Computed values

Crystal	Case	Method	Remark	Reaction energy of the same dissociation, from separated reactants to the lowest product found (bonding may differ from the equation) [eV]
GaN(10$\bar{1}$0) surface with one terminal Ga-F bond per top-layer Ga and one terminal N-H bond per top-layer N	etch step *GaF + HCl(g) → *GaF-Cl + H (on 1 N) (HCl splitting its H-Cl bond), 0.99 nm² cell	r2SCAN+rVV10	not checked against measurements; other bonds change too	0.06